## cubic intermetallic WCo7 in Fm-3m, under biaxial strain of +2% in the (001) plane
v2-sregTM results
near-Fermi-level density of states (DOS, window half-width ≈ 0.2 eV): 0.820 states/eV per atom
spin polarisation of the electronic states near the Fermi level: -68.34 %
maximum atom-resolved spin moment: 2.023 μ_B

## CdOsH6 in R-3
DFT (r2SCAN) results
density: 7.792 g/cm3
average nearest-neighbor distance: 1.748 Å
cell length a: 4.199 Å
c-axis length: 12.92 Å
mean radius of the first coordination shell around the hydrogen site: 1.709 Å

## tetragonal calcium hafnium nitride CaHfN2 in I41/amd
hybrid DFT (HSE06) results
CBM effective mass: 0.21 m0

## monoclinic FrK2AgAu2Sb2 in C2/m
PET-MAD-S 1.6+D3(BJ) (machine-learned potential) results
V/N: 32 Å^3/atom

## trigonal tantalum titanium carbide TaTi5C4 in P3m1
AM05 results
magnetic moment: 0.0 μ_B/atom

## W3GaC2 in P63/mmc, -2.4% biaxial strain in the (0001) plane, other dimensions held
DFT (r2SCAN) results
average nearest-neighbor distance: 2.205 Å
shortest Ga–X distance (X in the first shell): 2.718 Å
maximum first-shell bond length around gallium: 2.992 Å

## trigonal Mg2In2Se3Te2 in P-3m1
DFT (LDA) results
CBM effective mass: 0.10 m0

## triclinic C16H11N3 in P-1
PBE0 results
computed minimum direct band gap: 3.339 eV

## trigonal indium magnesium oxide In2Mg2O5 in P-3m1
TM results
direction-averaged hole mass mh (harmonic mean): 1.045 m0

## Heusler TiCo2Al in Fm-3m
hybrid DFT (HSE06) results
remark: doubtful
magnetic moment: 0.2 μ_B/atom
experiment: saturation moment per atom = 0.185 μB (L2_1 Heusler)

## SrBiSeS in R3m
DFT (r2SCAN) results
V/N: 28 Å^3/atom

## cubic magnesium sulfide MgS in F-43m
hybrid DFT (HSE06) results
computed minimum direct band gap: 4.538 eV

## trigonal potassium magnesium bismuth iodide KMgBiI6 in P312, 3 GPa
hybrid DFT (HSE06) results
computed minimum direct band gap: 3.467 eV
direction-averaged hole mass mh (harmonic mean): 1.455 m0

## BaSiSb2O8 in C2/m, on the lattice of BaSiP2O8
DFT (PBEsol) results
computed minimum direct band gap: 1.171 eV

## triclinic C28H26Si2 in P-1
TASK results
remark: doubtful
direction-averaged hole mass mh (harmonic mean): 5.774 m0

## orthorhombic intermetallic HfNiPb in Pnma
PET-OMat-S (machine-learned potential) results
K0: 76 GPa

## monoclinic vanadium tungsten titanium carbide V3WTi2C6 in C2/m
DFT (r2SCAN) results
near-Fermi-level density of states (DOS, window half-width ≈ 0.4 eV): 0.410 states/eV per atom

## indium chloride InCl3, free-standing 2D crystal, in the InBr3 lattice
DFT (PBEsol) results
remark: doubtful
direction-averaged hole mass mh (harmonic mean): 5.707 m0

## trigonal niobium molybdenum selenide NbMoSe4 in P-3m1, uniaxial strain ∥ [11-20]: +1.5%
r²SCAN+D3(BJ) results
cell length a: 3.381 Å
c-axis length: 25.75 Å
density: 6.514 g/cm3
average nearest-neighbor distance: 2.557 Å
shortest Mo–X distance (X in the first shell): 2.537 Å
maximum first-shell bond length around molybdenum: 2.552 Å

## orthorhombic intermetallic YCo in Cmcm, in the YAl lattice
rev-vdW-DF2 results
magnetic moment: 0.3 μ_B/atom
experiment: YCo (amorphous): saturation moment per atom = 0.3 μB (film, 4.2 K)

## tetragonal intermetallic Mn2AlZn in P4/mmm
DFT (r2SCAN) results
near-Fermi-level density of states (DOS, window half-width ≈ 0.2 eV): 0.546 states/eV per atom
Fermi-surface average of vF: 4.062 10⁵ m/s
spin polarisation of the electronic states near the Fermi level: -44.84 %
shear modulus (VRH average): 65.80 GPa
polycrystalline Young's modulus (Hill): 159.2 GPa
elastic tensor component C11: 174.0 GPa

## rhombohedral platinum nickel oxide PtNi3O6 in R3
DFT (PBEsol) results
remark: not the ground state
enthalpy of formation: -0.8 eV per atom

## rhombohedral Pb2STe in R-3m, R-3m chemical order, 25% hetero-pairs
hybrid DFT (HSE06) results
cell length a: 4.407 Å
c-axis length: 43.20 Å
density: 7.872 g/cm3
average nearest-neighbor distance: 3.091 Å

## monoclinic K6H2ClF3 in Cm
DFT (r2SCAN) results
K0: 22 GPa